1. a-SiO2 (1.4 free OH nm⁻²), etch step (*O)3Si(OH) + HCl(g) → (*O)2SiCl(OH) + *OH (HCl breaking the Si-O back bond), initial coordination shell of the reacting Si: 4 O at 1.62, 1.63, 1.65 and 1.66 Å, scissile bond 1.66 Å, supercell area 1.45 nm²: transition-state theory on HSE06-D3(BJ)//r2SCAN+rVV10 with a ωB97M-V cluster correction (remark: r2SCAN+rVV10 missed its lab check on barriers; one patch of a glass that a learned potential made; one site of one small amorphous model; the surface is metastable, as it has a lower form) decadic logarithm of the barrier-crossing frequency per vacant site in s⁻¹ from the gas at 1 Torr and 25 °C -7.9, decadic logarithm of the barrier-crossing frequency per vacant site in s⁻¹ from the gas at 1 Torr and 250 °C -3.5, decadic logarithm of the barrier-crossing frequency per vacant site in s⁻¹ from the gas at 1 Torr and 600 °C -1.1, log10 of the rate constant in s⁻¹ for reaction from the adsorbed state at 25 °C -3.4, log10 of the rate constant in s⁻¹ for reaction from the adsorbed state at 250 °C 3.3, log10 of the rate constant in s⁻¹ for reaction from the adsorbed state at 600 °C 6.9